Calculated properties

1. gas-phase ion-pair formation e⁻ + ZrCl3(OiPr) → ZrCl3⁻ + OiPr⁺ (rearranged) + e⁻: ωB97M-V//ωB97X-D3(BJ) (remark: not checked against measurements; a ground state's spin is unsure) 0 K thermochemical threshold energy 9.21 eV
2. gas-phase electron-impact dissociative ionization e + MoOClBr → MoOCl⁺ + Br + 2e: r2SCAN-D4//ωB97X-D3(BJ) (remark: not checked against measurements) 0 K thermochemical threshold energy 12.23 eV
3. EI fragmentation BO(OH) + e⁻ → [OH]⁺ + BO + 2e⁻ (gas phase): ωB97M-V//ωB97X-D3(BJ) (remark: not checked against measurements) 0 K thermochemical threshold energy 19.19 eV
4. the gas-phase dissociative electron attachment e⁻ + SbH2(OEt) → SbH(OEt)⁻ + H: ωB97M-V//ωB97X-D3(BJ) (remark: not checked against measurements) 0 K thermochemical threshold energy 1.48 eV